crystal, space group, theory, refractive index na at 589 nm, refractive index n along [010] at λ = 589 nm, real part of the refractive index for E ∥ c at 589 nm
La2US5, Pnma, r²SCAN shifted to the HSE06 gap, 2.85, 2.87, 2.97